Calculated properties

Calculations on Mg4Te3Se in P-4m2 with AFQMC on cohesion (with the RPA's size correction) yield a share of the cohesive energy that comes from correlation of 31 %.